| Compound | Space group | Theory | Remark | Energy of mixing from As2Sb2Te3 and As2Sb2Se3 in the R-3m structure [meV/atom] |
|---|---|---|---|---|
| As₂Sb₂SeTe₂ | P2₁/m, monoclinic | mBEEF | doubtful: it includes the strain energy of another functional's geometry | 10.47 |